Computed values

| Compound | System | Theory | Remark | Electron transfer from the bottom layer to the top layer [×10¹² cm⁻²] |
|---|---|---|---|---|
| 2L MoSSe (SMoSe–SeMoS, AbA BcB stacking) | under +2% biaxial strain, stacking listed bottom to top, anions in uppercase | r²SCAN+rVV10 | not checked against measurements | 1.30 |